Simulation summary

Within PBEsol, Ta2WN3 (P-62m) is found to have an elastic constant C33 of 647.1 GPa, an elastic constant C44 of 164.2 GPa, a Drude plasma energy (mean over directions) of 4.470 eV, a Drude plasma energy (in the basal plane) of 3.899 eV, a Drude plasma energy (along c) of 5.435 eV and a resistivity times mean free path, ρλ (mean over directions) of 11.67 10⁻¹⁶ Ω m². Within PBEsol, Cd<sub>2</sub>STe (#115) ((001) plane strained biaxially by -0.75%) is found to have an elastic constant C33 of 63.54 GPa, an elastic constant C44 of 19.14 GPa, an energy relative to the unstrained cell of 0.494 meV/atom, a mean in-plane stress, positive in tension of -0.366 GPa, a Poisson's ratio (Hill average) of 0.369 and a longitudinal speed of sound in a polycrystal of 3.594 km/s. Within PBEsol, CdZnTe2 (P-4m2) is found to have an elastic constant C33 of 62.49 GPa, an elastic constant C44 of 24.36 GPa, a Poisson's ratio (Hill average) of 0.328, a longitudinal speed of sound in a polycrystal of 3.484 km/s, a transverse speed of sound in a polycrystal of 1.763 km/s and an elastic Debye temperature of 187.3 K. the magnesium zinc oxide MgZnO<sub>2</sub> (#156) was studied in PBEsol, where its elastic constant C33 equals 170.2 GPa, its elastic constant C44 equals 42.82 GPa, its Poisson's ratio (Hill average) equals 0.355, its longitudinal speed of sound in a polycrystal equals 6.646 km/s, its transverse speed of sound in a polycrystal equals 3.150 km/s and its elastic Debye temperature equals 463.1 K. the niobium tungsten aluminum carbide NbWAlC (#186) was studied in PBEsol, where its elastic constant C33 equals 340.1 GPa, its elastic constant C44 equals 158.7 GPa, its Poisson's ratio (Hill average) equals 0.236, its longitudinal speed of sound in a polycrystal equals 6.300 km/s, its transverse speed of sound in a polycrystal equals 3.703 km/s and its elastic Debye temperature equals 511.2 K. SrAg2Si2 (I4/mmm) was studied in PBEsol, where its elastic constant C33 equals 152.7 GPa, its elastic constant C44 equals 57.24 GPa, its Poisson's ratio (Hill average) equals 0.256, its longitudinal speed of sound in a polycrystal equals 4.946 km/s, its transverse speed of sound in a polycrystal equals 2.831 km/s and its elastic Debye temperature equals 347.5 K. Within PBEsol, intermetallic Ta<sub>2</sub>Mo<sub>3</sub> (#166) is found to have an elastic constant C33 of 346.5 GPa, an elastic constant C44 of 120.9 GPa, a Drude plasma energy (mean over directions) of 6.569 eV, a Drude plasma energy (in the basal plane) of 6.841 eV, a Drude plasma energy (along c) of 5.988 eV and a resistivity times mean free path, ρλ (mean over directions) of 8.893 10⁻¹⁶ Ω m². the tin silicide Sn<sub>2</sub>Si (#141) was studied in PBEsol, where its elastic constant C33 equals 103.5 GPa, its elastic constant C44 equals 34.23 GPa, its highest zone-centre vibration of the computed cell equals 237.7 cm⁻¹, its energy of mixing from Sn and Si in the I41/amd structure equals 98.36 meV/atom, its Poisson's ratio (Hill average) equals 0.269 and its longitudinal speed of sound in a polycrystal equals 4.216 km/s. the lead cadmium selenide PbCdSe<sub>2</sub> (#166) was studied in PBE, where its elastic constant C33 equals 78.74 GPa, its elastic constant C44 equals 23.86 GPa, its Poisson's ratio (Hill average) equals 0.324, its longitudinal speed of sound in a polycrystal equals 3.317 km/s, its transverse speed of sound in a polycrystal equals 1.691 km/s and its elastic Debye temperature equals 189.1 K. Within PBEsol, AgAlS2 (P3m1) (-0.75% uniaxial strain along [0001]) is found to have an elastic constant C33 of 200.2 GPa, an elastic constant C44 of 22.63 GPa, an energy relative to the unstrained cell of 0.517 meV/atom, a uniaxial stress, positive in tension of -1.203 GPa, a Poisson's ratio (Hill average) of 0.332 and a longitudinal speed of sound in a polycrystal of 5.405 km/s. cristobalite-type BPO4 (I-4) was studied in r²SCAN+rVV10, where its elastic constant C33 equals 182.5 GPa, its elastic constant C44 equals 73.60 GPa, its Poisson's ratio (Hill average) equals 0.126, its longitudinal speed of sound in a polycrystal equals 7.383 km/s, its transverse speed of sound in a polycrystal equals 4.829 km/s and its elastic Debye temperature equals 724.2 K. Within PBEsol, 2H-SiC (at p = 5 GPa) is found to have an elastic constant C33 of 574.5 GPa, an elastic constant C44 of 151.8 GPa, a Poisson's ratio (Hill average) of 0.192, a longitudinal speed of sound in a polycrystal of 12.24 km/s, a transverse speed of sound in a polycrystal of 7.559 km/s and an elastic Debye temperature of 1148 K. When SiC (3C, F-43m) at ambient pressure is measured, the Debye temperature is 1200 K. When SiC (6H, P63mc) at ambient pressure is measured, the Poisson's ratio is 0.17. When SiC (phase not stated) at ambient pressure is measured, the longitudinal speed of sound is 12200 m/s, or 12.2 km/s (ceramic, density 3.1 g/cm3, acoustic microscopy pulse echo) and the transverse speed of sound is 7.3 km/s.